At the PET-OMat-S (machine-learned potential) level, W2MoReS8 [P-6m2, No. 187] (remark: doubtful: it includes the strain energy of another functional's geometry) shows a formation energy of -0.68 eV/atom.